DFT results

- RhCl(PF3)2* dissociation into RhCl(PF3)* and PF3* on Rh(111) with 5.7 preadsorbed NH per nm², surface cell area 1.57 nm²: harmonic transition-state theory on r2SCAN+rVV10//rev-vdW-DF2 (remark: the same calculation in rev-vdW-DF2 missed its lab check on clean surfaces' barriers; the barrier may be too high, as the path starts above the reactants' lowest state; an earlier saddle may be higher; the slab's lower magnetic state isn't used; may be too fast, as any rise to the separated fragments isn't counted) decadic logarithm of the forward rate coefficient in s⁻¹ at 200 °C 6.6, decadic logarithm of the forward rate coefficient in s⁻¹ at 300 °C 7.6, decadic logarithm of the forward rate coefficient in s⁻¹ at 400 °C 8.2, log10 of the reactive sticking probability at 300 °C, assuming no blocking by the layer 0.0
- reaction Mo((CH3)3CN)2(N(CH3)2)2* → Mo(CH3C(CH2)(CH3)N)((CH3)3CN)(N(CH3)2)2* + H* on Mo(110) precovered with 11.4 Si per nm², surface cell area 1.75 nm²: harmonic transition-state theory on RPBE//rev-vdW-DF2 (remark: the surface itself rearranges; may be too fast, as any rise to the separated fragments isn't counted; the reactant is unbound in this method, so this means little) decadic logarithm of the forward rate coefficient in s⁻¹ at 200 °C -1.8, decadic logarithm of the forward rate coefficient in s⁻¹ at 300 °C 0.8, decadic logarithm of the forward rate coefficient in s⁻¹ at 400 °C 2.6
- the reaction cyclo[CH(CH(CH3)2)CH2CH2CH(CH3)CH2CH2]* → cyclo[C(CH(CH3)2)CH2CH2CH(CH3)CH2CH2]* + H* on Ru(10-11): harmonic transition-state theory on optB88-vdW//rev-vdW-DF2 (remark: the same calculation in rev-vdW-DF2 missed its lab check on barriers; a lower path, on which other bonds change too, may exist) decadic logarithm of the forward rate coefficient in s⁻¹ at 200 °C -0.9, decadic logarithm of the forward rate coefficient in s⁻¹ at 300 °C 1.5, decadic logarithm of the forward rate coefficient in s⁻¹ at 400 °C 3.1, lg(k_rev/s⁻¹) at 300 °C, site-normalised, unit coverages 3.1, log10 of the reaction probability per incident gas molecule at 300 °C -3.0
- reaction Ir(EtCp)(chd)* + O* → Ir(chd)* + cyclo[C(CH2CH3)(O)CHCHCHCH]* on Ir(111), chd: 1,3-cyclohexadiene: harmonic transition-state theory on rev-vdW-DF2 (remark: this method missed its lab check on barriers; the path may rise further; only an estimate, as no saddle converged) log10 of the forward rate coefficient in s⁻¹ per surface site at 200 °C, for unit coverages of the reactants 2.9, log10 of the forward rate coefficient in s⁻¹ per surface site at 300 °C, for unit coverages of the reactants 4.7, log10 of the forward rate coefficient in s⁻¹ per surface site at 400 °C, for unit coverages of the reactants 5.9, lg(k_rev/s⁻¹) at 300 °C, site-normalised, unit coverages -16.6